| Crystal | Space group | System | Theory | Remark | E_vac − E_CBM [eV] |
|---|---|---|---|---|---|
| CaGeO3 | R-3, rhombohedral | (11-20) slab, 10.3 Å thick film | vdW-DF3-opt2 | - | 3.4 |
| Mo2SSe2Te | Cm, monoclinic | 2D sheet, 2-layer | r2SCAN+rVV10 | doubtful | 4.3 |
| CrPdO4 | I41md, tetragonal | (110) slab, 8.9 Å thick film | HSE06 hybrid DFT | doubtful | 6.6 |
| InTl4Br5 | I4/m, tetragonal | (100) slab, 20.7 Å thick film | DFT-LDA | - | 3.5 |
| HgCd2S3 | Cmc21, orthorhombic | (010) slab, 3.6 Å thick film | HSE06 hybrid DFT | - | 3.6 |
| Na2KP | Fm-3m, cubic | (110) slab, 5.1 Å thick film | LAK | - | 2.0 |
| Hg2Cd2SSe3 | P3m1, trigonal | (11-20) slab, 6.4 Å thick film | DFT (PBEsol) | - | 4.3 |
| CsHIF7 | P-1, triclinic | (100) slab, 10.2 Å thick film | r2SCAN+SOC | - | 2.9 |
| Ge2SeTe | Pmc21, orthorhombic | 2D sheet, 1-layer | HSE06 hybrid DFT | - | 3.2 |
| CoRaO6At | P312, trigonal | (11-20) slab, 10.4 Å thick film | r2SCAN meta-GGA | - | 5.2 |
| orthorhombic CuGeO3 | - | 2D sheet, 1-layer | HSE03 | not the ground state | 4.9 |
| BiSrO2Br | P21/m, monoclinic | (010) slab, 8.5 Å thick film | r2SCAN+D3(BJ)-ATM | - | 2.3 |